Calculated properties

LiMnSnO4 (Pmc21), spins ferromagnetic by GGA-PBEsol => magnetic moment 0.57 μB/atom
body-centered cubic Mg by GGA-PBE => density of states within about 0.2 eV of the Fermi level 0.414 states/eV per atom
Ni$_3$Al$_2$O$_6$ (Pnnm, no. 58) by r²SCAN => magnetic moment 0.00 μB/atom
zinc blende HgSe (F-43m, no. 216) by GGA-PBEsol => bulk modulus 51 GPa [expt.: bulk modulus = 50 GPa (zincblende)]
In$_2$GaAlN$_4$ (P3m1, no. 156) by HSE => calculated band gap 1.44 eV
Sc$_2$GaAlO$_6$ (Cm, no. 8), biaxial ε$_∥$ = +3.6%, (100) plane by GGA-PBEsol => volume 11.4 Å³/atom
β-Ge3N4 (P63/m), -1.5% biaxial strain in the (0001) plane by GGA-PBE => lattice constant a 8.035 Å, lattice constant c 3.147 Å, density 5.170 g/cm³, mean distance to the nearest neighbour 1.846 Å, shortest distance from N to its first shell of neighbours 1.840 Å, longest distance from N to its first shell of neighbours 1.856 Å [expt.: unstrained Ge3N4 (rhombohedral, R-3): density = 5.25 g/cm³ (pycnometry); unstrained Ge3N4 (β, P63/m): a = 8.038, c = 3.074 Å]
PtMoTe4 (P-6m2) by GGA-PBEsol (remark: doubtful: it includes the strain energy of another functional's geometry) => formation energy -0.11 eV/atom